Calculations on tetragonal RbCsGeCl4 [I4mm, tetragonal] (-1% strain applied along the [110] axis) with PET-MAD-S 1.6 (machine-learned potential) yield a lowest q = 0 optical phonon frequency ν_opt (minus sign if imaginary) of -106.8 1/cm. With r²SCAN, we obtain for orthorhombic Zn3MgS3Se [Amm2, orthorhombic] (ε_biax = -3% in the (001) plane) a lowest q = 0 optical phonon frequency ν_opt (minus sign if imaginary) of 60.49 1/cm, a one-third of the trace of the high-frequency dielectric tensor of 5.224 and a n_avg (long-wavelength limit, mean over directions) of 2.286. Calculations on In2Al2Sb3As [R3m] with GGA-PBEsol yield a lowest q = 0 optical phonon frequency ν_opt (minus sign if imaginary) of 29.62 1/cm. With PET-OMat-S (machine-learned potential), we obtain for tetragonal Zn2PS4 [I-42m, tetragonal] a lowest q = 0 optical phonon frequency ν_opt (minus sign if imaginary) of -50.76 1/cm. With r²SCAN, we obtain for rhombohedral AlZnPSe [R3m, rhombohedral] a lowest q = 0 optical phonon frequency ν_opt (minus sign if imaginary) of 83.27 1/cm. Calculations on Zn2Hg2SeS3 [P1] with GGA-PBEsol yield a lowest q = 0 optical phonon frequency ν_opt (minus sign if imaginary) of 24.21 1/cm. With GGA-PBEsol, we obtain for cubic Ca3GeO5 [P-43m, cubic] a lowest q = 0 optical phonon frequency ν_opt (minus sign if imaginary) of 150.2 1/cm, a one-third of the trace of the high-frequency dielectric tensor of 3.620, a n_avg (long-wavelength limit, mean over directions) of 1.903 and a Δn (n_e − n_o) of 0.000. With HSE06, we obtain for CuSn [P21/m] a lowest q = 0 optical phonon frequency ν_opt (minus sign if imaginary) of 80.36 1/cm. Calculations on Gd3ScS [Pm-3m] with r²SCAN yield a lowest q = 0 optical phonon frequency ν_opt (minus sign if imaginary) of 56.94 1/cm. With rVV10, we obtain for CsScS2 [P63/mmc] (-4.5% uniaxial strain along [1-100]) a lowest q = 0 optical phonon frequency ν_opt (minus sign if imaginary) of 48.14 1/cm. With PET-MAD-S 1.6 (machine-learned potential), we obtain for monoclinic HfSn2SiO8 [C2/m, monoclinic] a lowest q = 0 optical phonon frequency ν_opt (minus sign if imaginary) of 94.31 1/cm, an average κ_L at 300 K of 10.88 W m-1 K-1 and an isotropic average of the lattice thermal conductivity tensor at 300 K in the absence of isotopic disorder of 11.02 W m-1 K-1. With GGA-PBEsol, we obtain for rhombohedral MoTaCN [R3m, rhombohedral] a lowest q = 0 optical phonon frequency ν_opt (minus sign if imaginary) of 147.3 1/cm. With MACE-MPA-0 (machine-learned potential), we obtain for RhCoP [F-43m] a lowest q = 0 optical phonon frequency ν_opt (minus sign if imaginary) of 250.6 1/cm. Calculations on orthorhombic NbTa2AsB2 [Amm2, orthorhombic] with HSE06 (remark: doubtful: this method may have relaxed the cell to another structure than the given one) yield a lowest q = 0 optical phonon frequency ν_opt (minus sign if imaginary) of 97.33 1/cm. Calculations on H2AlBr5 [P1] with HSE06+D3 yield a lowest q = 0 optical phonon frequency ν_opt (minus sign if imaginary) of 22.83 1/cm. Calculations on tetragonal Al4PSb3 [I-42m, tetragonal] with GGA-PBEsol yield a lowest q = 0 optical phonon frequency ν_opt (minus sign if imaginary) of 70.23 1/cm. Calculations on monoclinic CaSrC4N4S4 [C2, monoclinic] with PET-OMAD-S (machine-learned potential) yield a lowest q = 0 optical phonon frequency ν_opt (minus sign if imaginary) of 50.54 1/cm. With r²SCAN, we obtain for rhombohedral ZnCuSr2 [R3m, rhombohedral] (+3.6% strain applied along the [11-20] axis) a lowest q = 0 optical phonon frequency ν_opt (minus sign if imaginary) of 63.58 1/cm. Calculations on cubic RuBa2H6 [Fm-3m, cubic] with GGA-PBEsol yield a lowest q = 0 optical phonon frequency ν_opt (minus sign if imaginary) of 99.11 1/cm, a one-third of the trace of the high-frequency dielectric tensor of 4.644, a n_avg (long-wavelength limit, mean over directions) of 2.155 and a Δn (n_e − n_o) of 0.000. With HSE06, we obtain for tetragonal ZrCo2Ge2 [I4/mmm, tetragonal] (ε_biax = +1.6% in the (110) plane) a lowest q = 0 optical phonon frequency ν_opt (minus sign if imaginary) of 133.3 1/cm. With PET-MAD-S 1.6 (machine-learned potential), we obtain for In4NP3 [Amm2] a lowest q = 0 optical phonon frequency ν_opt (minus sign if imaginary) of 52.84 1/cm. Calculations on tetragonal PbHgCu2S4 [I-42m, tetragonal] (at a pressure of 2 GPa) with GGA-PBEsol yield a lowest q = 0 optical phonon frequency ν_opt (minus sign if imaginary) of 44.84 1/cm. With PET-OMat-S (machine-learned potential), we obtain for monoclinic PdCaBa [P21/m, monoclinic] a lowest q = 0 optical phonon frequency ν_opt (minus sign if imaginary) of 56.45 1/cm. Calculations on ZrPdAl [P63/mmc] with PET-OMat-S (machine-learned potential) yield a lowest q = 0 optical phonon frequency ν_opt (minus sign if imaginary) of 77.90 1/cm. Calculations on cubic Cr4NbHf [F-43m, cubic] (+3% biaxial (110) strain at constant perpendicular cell length) with MACE-MPA-0 (machine-learned potential) yield a lowest q = 0 optical phonon frequency ν_opt (minus sign if imaginary) of 127.8 1/cm. Calculations on orthorhombic K3F2Br [Immm, orthorhombic] (+4.5% uniaxial deformation along [100], cell otherwise fixed) with HSE06 yield a lowest q = 0 optical phonon frequency ν_opt (minus sign if imaginary) of 43.52 1/cm. With r²SCAN, we obtain for rhombohedral Al2Co3 [R-3m, rhombohedral] a lowest q = 0 optical phonon frequency ν_opt (minus sign if imaginary) of 120.0 1/cm. Calculations on tetragonal Li2RbCsS2 [P4mm, tetragonal] with r2SCAN+D3(BJ)-ATM yield a lowest q = 0 optical phonon frequency ν_opt (minus sign if imaginary) of 68.49 1/cm, a one-third of the trace of the high-frequency dielectric tensor of 3.722, a n_avg (long-wavelength limit, mean over directions) of 1.929 and a Δn (n_e − n_o) of -0.035. With MACE-MPA-0 (machine-learned potential), we obtain for orthorhombic MoNb3 [Cmcm, orthorhombic] a lowest q = 0 optical phonon frequency ν_opt (minus sign if imaginary) of 156.0 1/cm. Calculations on monoclinic Pb2Sb2O7 [C2/m, monoclinic] with GGA-PBEsol yield a lowest q = 0 optical phonon frequency ν_opt (minus sign if imaginary) of 52.19 1/cm, a one-third of the trace of the high-frequency dielectric tensor of 5.112 and a n_avg (long-wavelength limit, mean over directions) of 2.261. With GGA-PBEsol, we obtain for orthorhombic AuLaSe2 [Pnnm, orthorhombic] a lowest q = 0 optical phonon frequency ν_opt (minus sign if imaginary) of 11.50 1/cm, a one-third of the trace of the high-frequency dielectric tensor of 9.110 and a n_avg (long-wavelength limit, mean over directions) of 3.018. Calculations on trigonal NaGeAs [P3m1, trigonal] with PET-OMat-S (machine-learned potential) yield a lowest q = 0 optical phonon frequency ν_opt (minus sign if imaginary) of 81.65 1/cm.